Calculated properties

compound	system	functional	remark	result
vacuum-separated ZrO2 (101) slab containing 6 cation planes and constructed from the tetragonal structure (space group P42/nmc)	bare surfaces, dopants in the second cation plane, 1 Ta_Zr and 1 N_O per 45 Å² cell, indexing cell 3.6 × 3.6 × 5.2 Å	r2SCAN on r2SCAN+rVV10 geometries	not checked against measurements	solution energy (taking up monoclinic TaON and giving off monoclinic ZrO2) 0.420 eV per Ta; change on doping in the vacuum-level step (face near the dopants minus far face) -0.81 eV
vacuum-separated Hf0.5Zr0.5O2 (101) slab containing 6 cation planes and constructed from the tetragonal structure (space group P42/nmc)	indexed on a 3.6 × 3.6 × 5.2 Å cell, Hf and Zr in alternate planes, bare, doped with 1 Ta for Hf and 1 N for O per 45 Å² cell, dopants in the outermost cation layer	LDA on r2SCAN+rVV10 geometries	not checked against measurements; the doped film is only metastable	solution energy (taking up monoclinic TaON and giving off monoclinic HfO2) 0.285 eV per Ta; change on doping in the vacuum-level step (face near the dopants minus far face) 0.22 eV